Simulation summary

compound, symmetry, case, method, peak τ-scaled power factor σS²/τ at 300 K [×10¹⁰ W/(m K² s)], peak τ-scaled power factor σS²/τ at 600 K [×10¹⁰ W/(m K² s)], peak τ-scaled power factor σS²/τ at 900 K [×10¹⁰ W/(m K² s)]
SrMg2As2, P-3m1, holes, HSE06+SOC, 5.9, 21, 42